## Al6 Ga2 Ir1 (P6̄2m)
r2SCAN meta-GGA results
interband contribution to ε_2 at 3 eV: 27
interband contribution to ε_2 at 5 eV: 5.2